Computed values

[RPBE//rev-vdW-DF2] CH3NH2* dissociation to CH2NH2* + H* on the NiSi(111) surface exposing both Ni and Si (remark: a much lower path may exist): intrinsic activation energy of the surface step, from the adsorbed reactant = 1.70 eV, transition-state level on the energy profile, with the gas-phase reactant as zero = 0.84 eV
[PBEsol on rescaled r2SCAN geometries] tantalum carbide (TaC) in Fm-3m, cubic, bound O–vacancy pair, with the vacancy on the Ta site,, 5-fold Ta-coordinated O, matrix C moved away from the lattice positions (remark: not checked against measurements): vacancy trapping energy of interstitial oxygen neglecting zero-point energy (positive when trapping is favorable) = 3.58 eV, O–vacancy binding energy (relative to interstitial O, positive for attraction, with r2SCAN ZPE correction) = 3.64 eV
[r2SCAN+rVV10] initially clean TiN(100) after adsorption of 22.4 O atoms per nm², 0.71 nm^2 surface supercell (remark: a rebuilt layer, which a real surface needn't reach; the slab may be too thin): back-bond scission count per cell = 48
[ωB97M-V//PBE0-D3(BJ)] gas-phase reaction Al(N(CH3)2)Cl2 → AlCl2 + N(CH3)2 (remark: not checked against measurements): 298 K enthalpy of reaction = 394.6 kJ/mol